| Crystal | Symmetry | Functional | Result |
|---|---|---|---|
| Nb4AlC2 | Cmcm | DFT-r2SCAN | spin polarisation of the current, negative for the minority spin 0.00 %; lowest plasma frequency of any direction 2.54 eV; highest plasma frequency of any direction 4.19 eV; resistivity times mean free path 17.9 10⁻¹⁶ Ω m²; resistivity times mean free path, along the best axis 11.4 10⁻¹⁶ Ω m²; resistivity times mean free path, along the worst axis 30.7 10⁻¹⁶ Ω m² |
| tetragonal Ag6CaGe2 | P4/mmm, #123 | r²SCAN+rVV10 | spin polarisation of the current, negative for the minority spin 0.00 %; root-mean-square Fermi velocity 8.57 10⁵ m/s; lowest plasma frequency of any direction 5.39 eV; resistivity times mean free path 14.7 10⁻¹⁶ Ω m²; resistivity times mean free path, along the best axis 13.5 10⁻¹⁶ Ω m²; resistivity times mean free path, along the worst axis 15.3 10⁻¹⁶ Ω m² |
| tetragonal SnNi2Er2 | P4/mbm, #127 | DFT-PBEsol | spin polarisation of the current, negative for the minority spin 0.00 % |
| L12 AgCu3 | - | DFT-r2SCAN | spin polarisation of the current, negative for the minority spin 0.00 %; lowest plasma frequency of any direction 8.52 eV; highest plasma frequency of any direction 8.52 eV; resistivity times mean free path 8.0 10⁻¹⁶ Ω m²; resistivity times mean free path, along the best axis 8.0 10⁻¹⁶ Ω m²; resistivity times mean free path, along the worst axis 8.0 10⁻¹⁶ Ω m² |
| CaAu3Ge | P4/nmm | r²SCAN+rVV10 | spin polarisation of the current, negative for the minority spin 0.00 %; root-mean-square Fermi velocity 6.12 10⁵ m/s; lowest plasma frequency of any direction 4.39 eV; resistivity times mean free path 15.9 10⁻¹⁶ Ω m²; resistivity times mean free path, along the best axis 13.1 10⁻¹⁶ Ω m²; resistivity times mean free path, along the worst axis 17.8 10⁻¹⁶ Ω m² |
| tetragonal IrRbSi | P4/nmm, #129 | DFT-r2SCAN | spin polarisation of the current, negative for the minority spin 0.00 %; lowest plasma frequency of any direction 0.15 eV; highest plasma frequency of any direction 2.51 eV; resistivity times mean free path 63.0 10⁻¹⁶ Ω m²; resistivity times mean free path, along the best axis 42.1 10⁻¹⁶ Ω m²; root-mean-square Fermi velocity 5.26 10⁵ m/s |
| orthorhombic AlPdMg | Pnma, #62 | r²SCAN+rVV10 | spin polarisation of the current, negative for the minority spin 0.00 %; root-mean-square Fermi velocity 7.81 10⁵ m/s; lowest plasma frequency of any direction 4.70 eV; resistivity times mean free path 13.1 10⁻¹⁶ Ω m²; resistivity times mean free path, along the best axis 9.5 10⁻¹⁶ Ω m²; resistivity times mean free path, along the worst axis 18.3 10⁻¹⁶ Ω m² |
| cubic Ti3AlN4 | Pm-3m, #221 | DFT-r2SCAN | spin polarisation of the current, negative for the minority spin 0.00 %; lowest plasma frequency of any direction 6.63 eV; highest plasma frequency of any direction 6.63 eV; resistivity times mean free path 7.6 10⁻¹⁶ Ω m²; resistivity times mean free path, along the best axis 7.6 10⁻¹⁶ Ω m²; resistivity times mean free path, along the worst axis 7.6 10⁻¹⁶ Ω m² |
| orthorhombic ZnTi2N | Cmcm, #63 | DFT-r2SCAN | spin polarisation of the current, negative for the minority spin 0.00 %; lowest plasma frequency of any direction 2.42 eV; highest plasma frequency of any direction 3.71 eV; resistivity times mean free path 17.4 10⁻¹⁶ Ω m²; resistivity times mean free path, along the best axis 10.9 10⁻¹⁶ Ω m²; resistivity times mean free path, along the worst axis 30.7 10⁻¹⁶ Ω m² |
| rhombohedral Ca2NaN | R3m, #160 | DFT-r2SCAN | spin polarisation of the current, negative for the minority spin 0.00 %; lowest plasma frequency of any direction 1.06 eV; highest plasma frequency of any direction 4.50 eV; resistivity times mean free path 24.8 10⁻¹⁶ Ω m²; resistivity times mean free path, along the best axis 17.2 10⁻¹⁶ Ω m²; resistivity times mean free path, along the worst axis 223.5 10⁻¹⁶ Ω m² |
| hexagonal Ti4InN3 | P6_3/mmc, #194 | DFT-r2SCAN | spin polarisation of the current, negative for the minority spin 0.00 %; lowest plasma frequency of any direction 1.64 eV; highest plasma frequency of any direction 1.91 eV; resistivity times mean free path 45.4 10⁻¹⁶ Ω m²; resistivity times mean free path, along the best axis 36.9 10⁻¹⁶ Ω m²; resistivity times mean free path, along the worst axis 51.3 10⁻¹⁶ Ω m² |
| cubic WSi | P2_13, #198 | DFT-r2SCAN | spin polarisation of the current, negative for the minority spin 0.00 %; lowest plasma frequency of any direction 4.12 eV; highest plasma frequency of any direction 4.12 eV; resistivity times mean free path 12.5 10⁻¹⁶ Ω m²; resistivity times mean free path, along the best axis 12.5 10⁻¹⁶ Ω m²; resistivity times mean free path, along the worst axis 12.5 10⁻¹⁶ Ω m² |